Simulation summary

PBEsol gives the band of the rock of SiH3 bonded to Ge (2 modes per cell) at the reacting site after the step SiH4(g) → SiH3* + H* (at the two atoms of one dimer (bare Si and bare Ge)) on Si(001)-2×1 with adsorbed H on all spectator sites (2.4 nm² per periodic cell) (remark: not checked against measurements; the product may have lower forms; rough, from few k-points) a per-cell infrared absorption intensity summed over x and y in the surface plane of 23 km/mol.
optB88-vdW//rev-vdW-DF2 predicts that the H-transfer step from adsorbed (CH3)3CNH2 to the Rh(111) surface, (CH3)3CNH2* → CH3C(CH2)(CH3)NH2* + H* (remark: not checked against measurements) has a reaction energy with each species adsorbed separately of 0.07 eV.
r²SCAN gives Si-site Sb at the coherently matched interface of TiSi2(001) (C54 structure) with SiO2(0001) (α-quartz, O termination) (substituting for Si 3.4 Å from the interface plane, one solute atom per 0.59 nm², matched at 1:1 surface cells, rotated by 0.1°, SiO2 strained by -2.9% and -3.4%, with a the shortest axis and c the longest) (remark: not checked against measurements; an idealized interface, with no sites tried inside the SiO2) a segregation energy relative to a substitutional site in bulk TiSi2 (negative = favorable segregation) of -0.09 eV.
r²SCAN+rVV10 with PBEsol's Born charges and ε∞ gives Al/F co-substituted rutile TiO2 (1 Ti-site Al and 1 O-site F per 8 f.u.) ((101) layer lattice-matched by strain to SnO2, lowest in energy of the arrangements tried, space group P1, parent rutile cell axes, single domain under constant strain at 0 K) (remark: this method missed its lab check; for one orientation of the dopants; the cell is polar, so this may be a frozen ferroelectric's response; undoped rutile TiO2 comes out much too soft) a lowest principal static k-value of 43.9, a median eigenvalue of the static permittivity tensor ε_s of 68.8 and a largest eigenvalue of the static dielectric tensor of 120.